{"compound": "(11-20)-oriented BiSb surface", "space_group": "R3m", "system": "13.3-Å-thick slab", "method": "r2SCAN", "remark": "doubtful: it includes the strain energy of another functional's geometry", "surface formation energy [J m⁻²]": 0.34}
{"compound": "GeSiO4", "space_group": "P2_1", "system": "neutral O vacancy defect (Vac_O) (site 4 of 4), 24-atom supercell, referenced to the pure elements", "method": "LDA", "remark": "doubtful: it includes the strain energy of another functional's geometry", "energy of formation [eV]": 3.34}
{"compound": "rock-salt AgCl", "space_group": "Fm-3m", "system": "(001) surface, 14.0 Å film", "method": "HSE06@PBE", "E_vac − E_CBM [eV]": 4.18, "measured": "AgCl (Fm-3m): electron affinity = 3 eV"}
{"compound": "(100)-oriented AgBiSCl2 surface", "space_group": "Cmcm", "system": "6.0-Å-thick slab", "method": "PBE", "surface formation energy [J m⁻²]": 0.24}
{"compound": "PdNb2S6", "space_group": "C2/m", "system": "2D form, thickness of 2 layers", "method": "PBE+D3(BJ)", "mean nearest-neighbour distance [Å]": 2.401, "vertical distance between the top and bottom atoms [Å]": 9.393, "average interlayer spacing [Å]": 5.725}
{"compound": "CoAgCu", "space_group": "I4mm", "method": "EAM (force field)", "remark": "without LO-TO splitting", "top zone-centre optical mode [cm^-1]": 230}
{"compound": "Cd6Te5Se", "space_group": "P31m", "method": "PBE", "Debye temperature from elastic constants [K]": 158.3}
{"compound": "Na3In2CoO6", "space_group": "C2/m", "method": "r2SCAN", "length of lattice vector a [Å]": 5.427, "lattice constant b [Å]": 9.398, "unit-cell edge length c [Å]": 5.654, "density [g/cm^3]": 5.512, "mean nearest-neighbour distance [Å]": 2.104, "lattice angle β of the conventional cell [deg]": 108.6}